r2SCAN+rVV10 gives amorphous C7H3 (ρ = 2.146 g/cm³) (remark: a learned potential made the glass) a harmonic cV at 100 K of 0.154 kJ/(kg K), a harmonic cV at 150 K of 0.314 kJ/(kg K), a harmonic cV at 200 K of 0.493 kJ/(kg K), a harmonic cV at 250 K of 0.680 kJ/(kg K), a harmonic cV at room temperature of 0.867 kJ/(kg K) and a harmonic cV at 400 K of 1.21 kJ/(kg K). r2SCAN+rVV10 gives amorphous Al0.41Si0.35Ba0.24Ox (remark: a learned potential made the glass) a harmonic cV at 100 K of 0.221 kJ/(kg K), a harmonic cV at 150 K of 0.325 kJ/(kg K), a harmonic cV at 200 K of 0.410 kJ/(kg K), a harmonic cV at 250 K of 0.480 kJ/(kg K), a harmonic cV at room temperature of 0.537 kJ/(kg K) and a harmonic cV at 400 K of 0.620 kJ/(kg K). r2SCAN+rVV10 predicts that amorphous Sn–Ge–Si–S (9 at.% Sn, 50 at.% Ge, 11 at.% Si and 30 at.% S) (remark: a learned potential made the glass) has a harmonic cV at 100 K of 0.236 kJ/(kg K), a harmonic cV at 150 K of 0.303 kJ/(kg K), a harmonic cV at 200 K of 0.341 kJ/(kg K), a harmonic cV at 250 K of 0.364 kJ/(kg K), a harmonic cV at room temperature of 0.378 kJ/(kg K) and a harmonic cV at 400 K of 0.394 kJ/(kg K). r2SCAN+rVV10 predicts that amorphous Al0.51Si0.29Ca0.2Ox (remark: a learned potential made the glass) has a harmonic cV at 500 K of 0.959 kJ/(kg K) and a harmonic cV at 600 K of 1.01 kJ/(kg K). r2SCAN+rVV10 gives amorphous Hf-Zr-O-N (cation ratio Hf:Zr = 62:38, N/(N+O) = 0.47) (remark: a learned potential made the glass) a harmonic cV at 100 K of 0.122 kJ/(kg K), a harmonic cV at 150 K of 0.182 kJ/(kg K), a harmonic cV at 200 K of 0.229 kJ/(kg K), a harmonic cV at 250 K of 0.265 kJ/(kg K), a harmonic cV at room temperature of 0.291 kJ/(kg K) and a harmonic cV at 400 K of 0.325 kJ/(kg K). r2SCAN+rVV10 gives amorphous Al-Hf-Sc-O-N (cation ratio Al:Hf:Sc = 50:39:11, N/(N+O) = 0.47) (remark: a learned potential made the glass) a harmonic cV at 100 K of 0.136 kJ/(kg K), a harmonic cV at 150 K of 0.215 kJ/(kg K), a harmonic cV at 200 K of 0.282 kJ/(kg K), a harmonic cV at 250 K of 0.337 kJ/(kg K), a harmonic cV at room temperature of 0.379 kJ/(kg K) and a harmonic cV at 400 K of 0.434 kJ/(kg K). r2SCAN+rVV10 predicts that amorphous tin zinc indium oxide (Sn0.47Zn0.4In0.13O1.535) (remark: a learned potential made the glass) has a harmonic cV at 500 K of 0.470 kJ/(kg K) and a harmonic cV at 600 K of 0.485 kJ/(kg K). r2SCAN+rVV10 gives amorphous Ta0.74Si0.18Ge0.08Ox (remark: a learned potential made the glass) a harmonic cV at 100 K of 0.138 kJ/(kg K), a harmonic cV at 150 K of 0.204 kJ/(kg K), a harmonic cV at 200 K of 0.255 kJ/(kg K), a harmonic cV at 250 K of 0.295 kJ/(kg K), a harmonic cV at room temperature of 0.326 kJ/(kg K) and a harmonic cV at 400 K of 0.369 kJ/(kg K). r2SCAN+rVV10 predicts that amorphous AlZrOx (Al:Zr = 77:23) (remark: a learned potential made the glass) has a harmonic cV at 100 K of 0.197 kJ/(kg K), a harmonic cV at 150 K of 0.341 kJ/(kg K), a harmonic cV at 200 K of 0.467 kJ/(kg K), a harmonic cV at 250 K of 0.568 kJ/(kg K), a harmonic cV at room temperature of 0.647 kJ/(kg K) and a harmonic cV at 400 K of 0.754 kJ/(kg K). r2SCAN+rVV10 predicts that amorphous Si-B-Mg-O-N (cation ratio Si:B:Mg = 63:21:16, N/(N+O) = 0.22) (remark: a learned potential made the glass) has a harmonic cV at 100 K of 0.258 kJ/(kg K), a harmonic cV at 150 K of 0.419 kJ/(kg K), a harmonic cV at 200 K of 0.558 kJ/(kg K), a harmonic cV at 250 K of 0.676 kJ/(kg K), a harmonic cV at room temperature of 0.775 kJ/(kg K) and a harmonic cV at 400 K of 0.925 kJ/(kg K). r2SCAN+rVV10 gives amorphous La75Mg25 oxide (remark: a learned potential made the glass) a harmonic cV at 100 K of 0.184 kJ/(kg K), a harmonic cV at 150 K of 0.263 kJ/(kg K), a harmonic cV at 200 K of 0.317 kJ/(kg K), a harmonic cV at 250 K of 0.352 kJ/(kg K), a harmonic cV at room temperature of 0.376 kJ/(kg K) and a harmonic cV at 400 K of 0.404 kJ/(kg K). r2SCAN+rVV10 gives amorphous Ge–Te–Se (16 at.% Ge, 22 at.% Te and 62 at.% Se) (remark: a learned potential made the glass) a harmonic cV at 100 K of 0.204 kJ/(kg K), a harmonic cV at 150 K of 0.238 kJ/(kg K), a harmonic cV at 200 K of 0.254 kJ/(kg K), a harmonic cV at 250 K of 0.263 kJ/(kg K), a harmonic cV at room temperature of 0.268 kJ/(kg K) and a harmonic cV at 400 K of 0.274 kJ/(kg K). r2SCAN+rVV10 gives amorphous Al0.58Ti0.42Ox (remark: a learned potential made the glass) a harmonic cV at 500 K of 0.912 kJ/(kg K) and a harmonic cV at 600 K of 0.955 kJ/(kg K). r2SCAN+rVV10 gives amorphous Ta88Sc12 oxide (remark: a learned potential made the glass) a harmonic cV at 500 K of 0.366 kJ/(kg K) and a harmonic cV at 600 K of 0.379 kJ/(kg K). r2SCAN+rVV10 gives amorphous Sn-In-O (cation ratio Sn:In = 76:24) (remark: a learned potential made the glass) a harmonic cV at 100 K of 0.156 kJ/(kg K), a harmonic cV at 150 K of 0.232 kJ/(kg K), a harmonic cV at 200 K of 0.292 kJ/(kg K), a harmonic cV at 250 K of 0.337 kJ/(kg K), a harmonic cV at room temperature of 0.369 kJ/(kg K) and a harmonic cV at 400 K of 0.411 kJ/(kg K). r2SCAN+rVV10 predicts that amorphous Ge–As–Se (27 at.% Ge, 38 at.% As and 35 at.% Se) (remark: a learned potential made the glass) has a harmonic cV at 100 K of 0.220 kJ/(kg K), a harmonic cV at 150 K of 0.268 kJ/(kg K), a harmonic cV at 200 K of 0.291 kJ/(kg K), a harmonic cV at 250 K of 0.304 kJ/(kg K), a harmonic cV at room temperature of 0.311 kJ/(kg K) and a harmonic cV at 400 K of 0.319 kJ/(kg K). r2SCAN+rVV10 predicts that amorphous La-Hf-Si-O-N (cation ratio La:Hf:Si = 46:38:16, N/(N+O) = 0.06) (remark: a learned potential made the glass) has a harmonic cV at 100 K of 0.149 kJ/(kg K), a harmonic cV at 150 K of 0.212 kJ/(kg K), a harmonic cV at 200 K of 0.259 kJ/(kg K), a harmonic cV at 250 K of 0.294 kJ/(kg K), a harmonic cV at room temperature of 0.319 kJ/(kg K) and a harmonic cV at 400 K of 0.352 kJ/(kg K). r2SCAN predicts that amorphous Fe–Nb–B (65 at.% Fe, 20 at.% Nb and 15 at.% B) (remark: a learned potential made the glass) has a harmonic cV at 100 K of 0.217 kJ/(kg K), a harmonic cV at 150 K of 0.300 kJ/(kg K), a harmonic cV at 200 K of 0.346 kJ/(kg K), a harmonic cV at 250 K of 0.374 kJ/(kg K), a harmonic cV at room temperature of 0.392 kJ/(kg K) and a harmonic cV at 400 K of 0.413 kJ/(kg K). r2SCAN+rVV10 gives amorphous Si68Ca32 oxynitride with 54% N (remark: a learned potential made the glass) a harmonic cV at 100 K of 0.240 kJ/(kg K), a harmonic cV at 150 K of 0.391 kJ/(kg K), a harmonic cV at 200 K of 0.517 kJ/(kg K), a harmonic cV at 250 K of 0.620 kJ/(kg K), a harmonic cV at room temperature of 0.705 kJ/(kg K) and a harmonic cV at 400 K of 0.829 kJ/(kg K). r2SCAN+rVV10 predicts that amorphous Hf91Si9 oxynitride with 22% N (remark: a learned potential made the glass) has a harmonic cV at 500 K of 0.319 kJ/(kg K) and a harmonic cV at 600 K of 0.331 kJ/(kg K). r2SCAN gives amorphous Co–Nb (87 at.% Co and 13 at.% Nb) (remark: a learned potential made the glass; some cells are partly ordered) a harmonic cV at 100 K of 0.223 kJ/(kg K), a harmonic cV at 150 K of 0.297 kJ/(kg K), a harmonic cV at 200 K of 0.333 kJ/(kg K), a harmonic cV at 250 K of 0.353 kJ/(kg K), a harmonic cV at room temperature of 0.365 kJ/(kg K) and a harmonic cV at 400 K of 0.377 kJ/(kg K). r2SCAN+rVV10 predicts that amorphous Hf87Si13 oxynitride with 7% N (remark: a learned potential made the glass) has a harmonic cV at 500 K of 0.338 kJ/(kg K) and a harmonic cV at 600 K of 0.351 kJ/(kg K). r2SCAN+rVV10 predicts that amorphous Sb2S3 (remark: a learned potential made the glass) has a harmonic cV at 100 K of 0.228 kJ/(kg K), a harmonic cV at 150 K of 0.283 kJ/(kg K), a harmonic cV at 200 K of 0.313 kJ/(kg K), a harmonic cV at 250 K of 0.330 kJ/(kg K), a harmonic cV at room temperature of 0.340 kJ/(kg K) and a harmonic cV at 400 K of 0.351 kJ/(kg K). r2SCAN+rVV10 predicts that amorphous As37Se46Te17 (remark: a learned potential made the glass) has a harmonic cV at 500 K of 0.286 kJ/(kg K) and a harmonic cV at 600 K of 0.287 kJ/(kg K).